Crystal  System  Functional  Remark  E_seg vs. substitutional solute in bulk Cu (E_seg < 0: segregation favored) [eV]
Cl segregated at the Σ3 (112)[1-10] symmetric tilt grain boundary in fcc Cu  most stable interstitial site, one solute atom per 0.63 nm²  r2SCAN meta-GGA  this method missed its lab check  0.03